First-principles data

When Rb2PdF4 (P4/mmm) is calculated with DFT-r2SCAN, the minimum Pd–F interatomic distance is 1.97 Å and the minimum Rb–F interatomic distance is 2.90 Å.